EuAl2Se2S2 (Cccm) was studied in r²SCAN+rVV10, where its number of electrons in occupied 3p states per S atom equals 4.7 and its barycentre of the filled part of the S 3p band referenced to the valence band edge E_v equals -4.52 eV.

Within r2SCAN, YScSn (I4/mmm) is found to have a DOS at the Fermi level (SOC included) of 0.62 per eV per atom.

Within r2SCAN, Fe2WAl (Fm-3m) is found to have a shear elastic modulus of 122 GPa, a Young's modulus of 300 GPa, a lateral contraction ratio ν of 0.23, a density of 10.5 g/cc, a bulk modulus of 187 GPa and a Ranganathan–Ostoja-Starzewski anisotropy index of 0.29.

SmHoO2Se (P21/m) was studied in r2SCAN, where its effective electron mass at 9° to the [10−1] direction equals 0.52 m0, its electron effective mass along [010] equals 0.76 m0 and its effective electron mass at 18° to the [101] direction equals 0.95 m0.